DFT results

Compound  Space group  Case  Method  Remark  Result  experiment
beta-gallium sesquioxide  C2/m, monoclinic  -  PBEsol  -  shortest interatomic distance 1.839 Å  -
C54 TiSi2  Fddd  (001) surface, 6.4 Å film  PBE  -  surface energy 1.9 J m⁻²  -
L11 CuNi  -  -  PBE  doubtful  density of states within about 0.4 eV of the Fermi energy 0.967 states/eV per atom; maximum site-projected spin moment 0.086 μB  -
rock-salt SrO  Fm-3m  Ba substituting for Sr, 1 in 16  AM05  -  calculated width of the largest electronic gap close to E$_{F}$ 2.989 eV; calculated HOMO-LUMO gap 2.989 eV  undoped SrO (Fm-3m): band gap 5.8 eV
Pd$_{2}$Si$_{4}$TiW  P4/mmm, tetragonal  neutral palladium-on-tungsten antisite defect ($\mathrm{Pd_{W}}$), 32-atom simulation cell  PBEsol  -  density of states within about 0.4 eV of the Fermi energy 0.491 states/eV per atom  -
SnGeS4  P3m1  neutral Sn-on-Ge antisite, 24-atom cell, from the pure elements  SevenNet-0 (machine-learned potential)  doubtful: it includes the strain energy of another functional's geometry  formation energy -0.4 eV  -
blue gold (AuIn$_{2}$)  -  silver on the gold site ($\mathrm{Ag_{Au}}$), dopant: Ag, 25%  r²SCAN  -  density of states within about 0.4 eV of the Fermi energy 0.315 states/eV per atom  -
chalcopyrite lithium selenoindate  -  (110) face, slab thickness = 6.3 Å  PBEsol  -  E$_{vac}$ − E$_{CBM}$ 3.9 eV  -
magnesium monoxide (MgO)  -  iron on the magnesium site ($\mathrm{Fe_{Mg}}$), 1 of 27 replaced  PBE  -  substitutional energy 4.2 eV  -
GeSi  I-4m2, tetragonal  arsenic on the germanium site ($\mathrm{As_{Ge}}$) (next to 2 Ge and 2 Si), dopant: As, 16.7%  GFN1-xTB (tight binding)  -  calculated width of the largest electronic gap close to E$_{F}$ 0.415 eV; calculated HOMO-LUMO gap 0.000 eV  Si0.5Ge0.5 (alloy, amorphous): optical gap 1.45 eV (film, hydrogenated a-Si,Ge:H, about 50 at.% Ge, glow discharge, Tauc plot)
KAu$_5$  No. 191  K-site Rb, 1 of 6 replaced  PBE  -  density of states within about 0.4 eV of the Fermi energy 0.228 states/eV per atom  -
CuO$_{2}$Sn  P4/nmm, tetragonal  -  r²SCAN  -  density of states within about 0.4 eV of the Fermi energy 0.281 states/eV per atom  -
CdCl$_{4}$Ni  C2/m, monoclinic  ultrathin sheet, 1L  r2SCAN+rVV10  -  magnetization M 0.3 μB/atom  -
CGeSi$_{2}$  P3m1, trigonal  (11-20) face, slab thickness = 5.1 Å  PBEsol  -  work function 4.8 eV  -
hcp Au  P63/mmc  -  PBE  doubtful  density of states within about 0.4 eV of the Fermi energy 0.313 states/eV per atom  -
GaInN$_{5}$Sc$_{3}$  Cm, monoclinic  zirconium on the scandium site ($\mathrm{Zr_{Sc}}$) (site 3 of 3), 1 of 9 replaced  LAK  doubtful: it includes the strain energy of another functional's geometry  substitutional energy 0.9 eV  -